Computed values

r²SCAN+rVV10 gives Cs6Li6Sc47In37Te96 (P-3m1) (spin polarization neglected) a ΔH_f of -1.06 eV per atom.
r2SCAN gives Ba3Lu2O6 (I4/mmm) a ΔH_f of -3.27 eV per atom.
r2SCAN gives Fe3Co4Al (R-3m) a ΔH_f of -0.31 eV per atom.
r2SCAN gives MnNi2 (I41/amd) a ΔH_f of -0.19 eV per atom.